Calculated properties

Formula	Case	Theory	Remark	Result
substitutional O on an As site near the Al2O3/In0.5Ga0.5As(001) interface with As-terminated In0.5Ga0.5As	9.4 Å into the In0.5Ga0.5As from interface 2, the lower As-terminated (001) face of In0.5Ga0.5As against Al2O3, at a site bonded to 2 Ga + 2 In	HSE06	one site in one model	net spin moment (charge state 0) 1 μB; length of the O atom's shortest bond, to Ga (charge state 0) 1.916 Å; intrinsic atomic orbital (IAO) charge of the O atom (charge state 0) -0.77 e; largest Hirshfeld spin of one atom, on Ga (charge state 0) 0.34 μB
fluorine interstitial near the heterointerface of an amorphous HfO2 film on amorphous InGaZn4O7	on the a-HfO2 side, 4.6 Å from interface 1, bonds to Hf: 2 at charge +1, 3 at charge -1	HSE06	one site in one model; its depth differs with its charge	net spin moment (charge state +1) 0.00 μB; length of the F atom's shortest bond, to Hf (charge state +1) 2.125 Å; intrinsic atomic orbital (IAO) charge of the F atom (charge state +1) -0.49 e
N on O's site near the interface of monoclinic HfO2(001) on amorphous SiO2	0.5 Å into the monoclinic HfO2 from interface 2, at a site bonded to 2 Hf + 1 Si	HSE06	one site in one model	net spin moment (charge state +1) 0.00 μB; length of the N atom's shortest bond, to Si (charge state +1) 1.661 Å; intrinsic atomic orbital (IAO) charge of the N atom (charge state +1) -1.04 e
near-interfacial H_i defect in the a-HfO2/single-layer WSe2 heterostructure	5.3 Å deep in the amorphous HfO2 measured from interface #1, number of bonds: 1 to O for charge +1 e, 3 to Hf for charge -1 e	HSE06+D3(BJ)	one site in one model	net spin moment (charge state 0) 1 μB; length of the H atom's shortest bond, to Hf (charge state 0) 2.458 Å; intrinsic atomic orbital (IAO) charge of the H atom (charge state 0) 0.01 e; largest Hirshfeld spin of one atom, on H (charge state 0) 0.47 μB